Calculated properties

Compound	Space group	Theory	Computed min. direct gap [eV]
InSb2S4I	C2/m	HSE06 hybrid DFT	1.54